When the (001) surface of Ir5Rh4 (space group Immm) (11.4 Å film) is calculated with MACE-MPA-0 (machine-learned potential), the γ_surf is 2.81 J/m2.

We ran r2SCAN on the (100) surface plane of beryllium zinc oxide (Be3ZnO4) (space group I-42m) (film 10.0 angstroms in thickness) and found that its γ_surf is 3.26 J/m2.

We ran MACE-MPA-0 (machine-learned potential) on the (110) surface plane of nickel germanide (NiGe2) (space group Fm-3m) (film 10.0 angstroms in thickness) and found that its γ_surf is 0.77 J/m2.

We ran r2SCAN+rVV10 on hexagonal Cl3CsV(11-20) surface (film 14.4 angstroms in thickness) (remark: not the ground state; doubtful: it includes the strain energy of another functional's geometry) and found that its γ_surf is 0.26 J/m2.

When the (0001) surface plane of Mg-Pd-Sn compound MgPd4Sn2 (space group R-3m) (film 21.7 angstroms in thickness) is calculated with LDA (remark: doubtful: it includes the strain energy of another functional's geometry), the γ_surf is 0.84 J/m2.

We ran PBEsol on bcc V(001) surface (film 8.9 angstroms in thickness) and found that its γ_surf is 2.67 J/m2. Experimentally, V (bcc, Im-3m) has a mean surface energy of 2.5 J/m².

We ran PBEsol on the (110) surface plane of Ta-Ru compound Ta5Ru3 (space group P4/mmm) (film 9.0 angstroms in thickness) and found that its γ_surf is 2.60 J/m2.

When the (110) surface plane of Ta-Ru compound Ta3Ru (space group Fm-3m) (film 9.0 angstroms in thickness) is calculated with PBEsol, the γ_surf is 2.85 J/m2.

We ran r2SCAN+SOC on the (100) surface of InAl2NP2 (space group I-4m2) (3.7 Å film) and found that its γ_surf is 0.68 J/m2.

We ran HSE06 on the (100) surface of K2PtH4 (space group P42/mnm) (8.3 Å film) and found that its γ_surf is 0.22 J/m2.

When L12 Ag3In(111) surface (film 4.8 angstroms in thickness) is calculated with r2SCAN, the γ_surf is 0.65 J/m2.

When the (11-20) surface of FrPbCO3F (space group P-6m2) (13.5 Å film) is calculated with HSE06 (remark: doubtful: the cells may differ in a second way, such as a distortion that only some of them made, so their differences needn't come from the stated change), the γ_surf is 0.15 J/m2.

We ran HISS on the (001) surface plane of strontium nitride (SrN) (space group C2/m) (film 6.6 angstroms in thickness) (remark: doubtful: it includes the strain energy of another functional's geometry) and found that its γ_surf is 0.51 J/m2.

When the (11-20) surface plane of La-Pd-Au-In compound LaPdAuIn (space group R3m) (film 7.1 angstroms in thickness) is calculated with r2SCAN, the γ_surf is 0.97 J/m2.

When the (0001) surface plane of aluminum hafnium zirconium carbide (Al4HfZr2C6) (space group R-3m) (film 16.3 angstroms in thickness) is calculated with PET-OMAD-S (machine-learned potential), the γ_surf is 1.18 J/m2.

When the (010) surface plane of sodium copper fluoride (Na2CuF4) (space group P21/c) (film 13.8 angstroms in thickness) is calculated with r2SCAN, the γ_surf is 0.57 J/m2.